According to HISS+SOC, a NaBaHgBi(1 1 0) slab (F-43m, No. 216) (thickness t = 11.3 Å) has a theoretical direct band gap of 0.861 eV.
At the HISS level, a V2RhPt3(1 1 0) slab (Pmm2, No. 25) (thickness t = 4.4 Å) (remark: doubtful: it includes the strain energy of another functional's geometry) shows a surface formation energy of 2.09 J/m².
According to r2SCAN+D3(BJ), ordered In0.75Ga0.25Te0.75Se0.25 (Pm, No. 6) has a theoretical E_gap of 0.40 eV.
According to r2SCAN-L, neutral Vac_K in KTlSe2 (I4/mcm, No. 140) (relative to the pure elements, supercell of 32 atoms) (remark: doubtful: it includes the strain energy of another functional's geometry) has an energy of formation of 3.28 eV.
According to TASK, a Li6NCl3(11-20) slab (P-3m1, No. 164) (thickness t = 7.2 Å) (remark: doubtful) has a theoretical E_gap of 3.08 eV.
At the HSE06 level, Pd_Al in 2H-CuAlO2 (P63/mmc, No. 194) (1 out of 8) (remark: doubtful: the run may have ended in a false, metastable or unconverged electronic or spin state) shows a theoretical largest energy gap near the Fermi level of 0.769 eV, a theoretical HOMO-LUMO gap of 0.000 eV, a net magnetic moment of the simulation cell (spin only) of 0.500 μ_B and a maximum spin magnetic moment on a single atom of 0.386 μ_B.
When Si0.8C0.2 (alloy, amorphous) is measured, the band gap is 2.0 eV (film, plasma-deposited from SiH4 and C2H4). At the AM05 level, a Si4C(11-20) slab (R-3m, No. 166) (thickness t = 7.0 Å) shows a theoretical E_gap of 0.00 eV.
According to PET-OMAD-S (machine-learned potential), Pd4PtAg3 (Pm, No. 6) has a G_Hill of 52.78 GPa, an aggregate Young's modulus Y (VRH) of 142.9 GPa, a largest normal-mode wavenumber at the simulation cell's Brillouin-zone center of 206.4 1/cm, a mixing energy relative to Pt5Ag3 and Pd5Ag3 in the Amm2 structure of -5.013 meV per atom, a νH of 0.354 and a polycrystalline longitudinal sound velocity of 4.269 km/s.
At the EAM (force field) level, Pt5Ni4Cu (P4/mmm, No. 123) shows a G_Hill of 56.50 GPa, an aggregate Young's modulus Y (VRH) of 155.6 GPa, a c11 of 297.5 GPa, a c12 of 151.1 GPa, a c13 of 191.9 GPa and a c33 of 235.7 GPa.
According to PBEsol, AuCoS2 (P63/mmc) (remark: without LO-TO splitting) has a top zone-centre optical mode of 439 1/cm.
According to PBEsol, Ta2VSi2 (P4/mbm, No. 127) has an electronic density of states near the Fermi level (within about 0.2 eV) of 0.723 states/eV per atom.
At the r2SCAN+D3(BJ) level, Se_Sc in wolframite-type ScTaO4 (P2/c, No. 13) (1 out of 4) (remark: doubtful: the result may have an error that comes from the set-up or the analysis) shows a maximum spin magnetic moment on a single atom of 0.263 μ_B.